DFT results

- trigonal HfTa3C2 (hafnium tantalum carbide) in No. 164: Meep, on r²SCAN wire-grid polarisation extinction ratio for 365 nm light 32.2 dB, WGP transmission T (λ = 365 nm) 65 %
- tetragonal Mg-Ga compound Mg8Ga in No. 139: Meep, on r²SCAN wire-grid polarisation extinction ratio for 365 nm light 22.3 dB, WGP transmission T (λ = 365 nm) 85 %
- orthorhombic LiMnVO4 (lithium manganese vanadium oxide) in No. 63: Meep, on r²SCAN+U with the gap of HSE06 wire-grid polarisation extinction ratio for 365 nm light 0.6 dB, WGP transmission T (λ = 365 nm) 96 %
- orthorhombic CuMgInTe3 (copper magnesium indium telluride) in No. 20: Meep, on r²SCAN+rVV10 with the gap of HSE06 wire-grid polarisation extinction ratio for 365 nm light 10.1 dB, WGP transmission T (λ = 365 nm) 79 %
- Bi16O25 in I-42m: Meep, on r²SCAN with the gap of HSE06 wire-grid polarisation extinction ratio for 365 nm light 3.8 dB, WGP transmission T (λ = 365 nm) 89 %
- tetragonal Ba2O (barium oxide) in No. 129: Meep, on r²SCAN wire-grid polarisation extinction ratio for 365 nm light 0.2 dB, WGP transmission T (λ = 365 nm) 48 %
- Nb4Fe4Si7 in I4/mmm: Meep, on r²SCAN wire-grid polarisation extinction ratio for 365 nm light 31.8 dB, WGP transmission T (λ = 365 nm) 65 %
- BaW2O6 in Cmcm, gap: HSE06, wavelength: 365, period: 100, width: 30, height: 150: Meep, on r²SCAN wire-grid polarisation extinction ratio for 365 nm light 0.3 dB, WGP transmission T (λ = 365 nm) 95 %
- NaCl-type praseodymium bismuthide: Meep, on r²SCAN+rVV10 wire-grid polarisation extinction ratio for 365 nm light 30.6 dB, WGP transmission T (λ = 365 nm) 65 %
- tetragonal MoO(PO4) in No. 85: Meep, on r²SCAN+rVV10 with the gap of HSE06 wire-grid polarisation extinction ratio for 365 nm light 2.3 dB, WGP transmission T (λ = 365 nm) 88 %
- hexagonal TiS (titanium monosulfide) in No. 187: Meep, on r²SCAN wire-grid polarisation extinction ratio for 365 nm light 21.6 dB, WGP transmission T (λ = 365 nm) 65 %
- tetragonal Ti-Bi compound Ti5Bi4 in No. 87: Meep, on r²SCAN wire-grid polarisation extinction ratio for 365 nm light 28.0 dB, WGP transmission T (λ = 365 nm) 65 %